First-principles data

rhombohedral B7NAs6 [R3, No. 146] by r2SCAN+D4 => ⟨ε_∞⟩ 9.255, mean long-wavelength refractive index 3.042, optical birefringence (extraordinary minus ordinary) 0.013
monoclinic Ba2Cu2Cd2S5 [C2/m, No. 12], -1% [001] uniaxial strain by PBEsol (remark: doubtful) => ⟨ε_∞⟩ 7.370, mean long-wavelength refractive index 2.715
tetragonal SrAgSCl [P4/nmm, No. 129], +2.4% [001] uniaxial strain by PBEsol (remark: doubtful) => ⟨ε_∞⟩ 5.913, mean long-wavelength refractive index 2.432
rhombohedral Sc2PbTiO6 [R3, No. 146], +2.4% equibiaxial strain in (0001) by SOGGA => ⟨ε_∞⟩ 6.251, mean long-wavelength refractive index 2.500, optical birefringence (extraordinary minus ordinary) -0.120
orthorhombic Na3BaCa2P2Sb [Amm2, No. 38] by r2SCAN (remark: doubtful) => ⟨ε_∞⟩ 7.661, mean long-wavelength refractive index 2.768
cubic ordered Mg0.75Hg0.25Te [P-43m, No. 215] by PBEsol (remark: doubtful) => ⟨ε_∞⟩ 7.206, mean long-wavelength refractive index 2.684
SrCa2Cd3O6 [C2/m] by PBEsol => ⟨ε_∞⟩ 4.974, mean long-wavelength refractive index 2.230
orthorhombic Ba2SbAsO7 [Imma, No. 74] by EV93 => ⟨ε_∞⟩ 4.306, mean long-wavelength refractive index 2.075